compound; symmetry; functional; result
Ta3Au2; I4/mmm; DFT (r2SCAN); "unscreened Drude plasma frequency ħω_p 4.15 eV; lowest principal unscreened plasma frequency 3.10 eV; lowest volume plasmon energy Ep 16.08 eV; solar energy absorption of an opaque layer 46 %; T_lum (film thickness 10 nm) 20 %; hyperbolic bandwidth 0.00 eV"
Sr2MnNbO6; I4/mmm; r2SCAN+U; "E above hull 8 meV atom⁻¹; mass density 5.53 g cm⁻³"